formula  space group  system  theory  mean outward shift of the defect site's first shell of neighbours [Å]  largest shift of a host atom [Å]
TaTiC2  P4/mmm  neutral C vacancy (next to 4 Ta and 2 Ti), 32-atom cell  DFT-PBE  0.092  0.094
LiOH  P4/nmm  neutral Li vacancy, 48-atom cell  r2SCAN+D3(BJ)  0.152  0.376